First-principles data

1. free-standing pristine monolayer h-BN, in a periodic sheet of 72 atoms: HSE06-D3(BJ) on r2SCAN+rVV10 geometries calculated gap between the filled and empty levels at Γ 5.65 eV
2. aqueous cleavage of the Si-O bond of Si(CH(CH3)2)(OH)2-OSiH3 (a cluster model of a low-k film or a silane's monolayer) by water, associative reaction in pure water with 3 more waters included explicitly: ωB97M-V/C-PCM//B3LYP-D4 (remark: this method missed its lab check) activation free energy at 25 °C (largest rise from the reactants or any earlier minimum) 117.4 kJ/mol, log10 of the Eyring rate constant per bond (s⁻¹) in pure water at 25 °C -7.8
3. amorphous Si3N4 with 4.3 NH2 and 4.3 NH per nm², bis(tert-butylimido)bis(dimethylamido)molybdenum adsorbed on a full inhibitor layer of acetic acid (bound by AcOH + NH2* → C2H3O2* + NH3; 4.3 per nm²), 1.16 nm² cell: r2SCAN+rVV10 (remark: crowded by its periodic images; one patch of a glass that a learned potential made; the slab has a lower form) nearest-neighbour distance from the molecule's N to inhibitor C 2.94 angstrom, Δz of the precursor's Mo from the undisturbed layer's top heavy atom, positive above it 1.8 angstrom, net Bader charge of the adsorbed molecule 0.05 e
4. the reaction Mo(NH2)Cl3* → Mo(HCl)(NH)Cl2* on Mo/N-terminated β-Mo2N(001): rev-vdW-DF2 (remark: this method puts whole depositions too far uphill) reaction energy with each species adsorbed separately 2.29 eV
5. gaseous GaBr3(NHMe2), name: tribromo(dimethylamine)gallium: ωB97M-V without VV10//ωB97X-D3(BJ) electric dipole moment 6.37 D
6. H* + NiCl₂* → HCl* + NiCl* on Si-terminated NiSi₂(111): optB88-vdW//rev-vdW-DF2 (remark: the same calculation in rev-vdW-DF2 missed its lab check) activation energy relative to the separately adsorbed reactants 1.64 eV
7. a-Ga₂O₃, O atom (neighbours Ga at 1.91 Å (which has 4 O), Ga at 1.96 Å (4 O), Ga at 1.99 Å (4 O); 2.26 Å from the defect) at an O vacancy holding one H (charge 0; as H on metal; the missing O was bonded to 3 Ga; nearest metals Ga at 1.8 Å, Ga at 2.0 Å, Ga at 2.6 Å, Ga at 2.7 Å and Ga at 3.0 Å): DFT-r2SCAN (remark: not checked against measurements; a learned potential made the glass; it may ionize in a larger cell; this form is never the stable one in HSE06) Fermi contact coupling A_iso of ¹⁷O -198 MHz, principal ¹⁷O HFCC (smallest in magnitude) -186 MHz, principal ¹⁷O HFCC (middle in magnitude) -187 MHz, principal value of A(¹⁷O) with the largest magnitude -222 MHz
8. the gas-phase reaction ZnCl(NEt2) → Zn(NEt2) + Cl: ωB97M-V//PBE0-D3(BJ) bond dissociation enthalpy at 298 K 456.9 kJ/mol, G(products) − G(reactants) at 298 K and 1 bar 416 kJ/mol, G(products) − G(reactants) at 500 K and 1 bar 387 kJ/mol, G(products) − G(reactants) at 700 K and 1 bar 358 kJ/mol
9. formerly bare AlN(10-10) after exchanging 4.3 N per nm² for Br at 3 Br per N, removal of one surface atom as AlBr3(g), A = 0.93 nm² per surface cell: r2SCAN+rVV10 (remark: not checked against measurements; a rebuilt layer, which a real surface needn't reach; an upper bound) removal energy at the easiest site found, with any ligands taken from the surface 0.61 eV
10. pristine MgO (100) facet, surface Mg atom (bonded to 4 O, and to 2 F of the adsorbate; 0.2 Å above the adsorbate-free surface's top heavy atom) beside reacted F2 (split into 2 × F (on Mg)), adsorbed at an areal density of 0.71/nm²: r2SCAN on r2SCAN+rVV10 geometries (remark: other products may be lower) Bader atomic charge q(Mg) in the electronic ground state 1.70 e, Mg Bader charge (core-hole state, incl. hole charge) 2.30 e
11. Ge (germanium), Ti on a lattice site, net magnetization 1 μB (q = -1), 2 μB (q = -2), metastable geometry for q = -1: DFT-HSE06 (remark: it has rearranged away from the named sites; a lower state was found; one charge would lose its carrier to a band; this level is far from its measurements; such barriers missed their lab check, and real ones can be far lower) classical barrier to electron trapping by the defect in charge state -1, from configuration-coordinate curves 0.05 eV, activation barrier for capture of an electron at charge -1, Marcus model 0.05 eV, Marcus activation energy for hole capture by the defect in charge state -2 2.27 eV
12. Si (elemental silicon), W in an interstitial position: DFT-r2SCAN W–Si nearest-neighbour bond length for charge +2 2.41 angstrom, W–Si nearest-neighbour bond length for charge +1 2.40 angstrom, W–Si nearest-neighbour bond length for charge 0 2.40 angstrom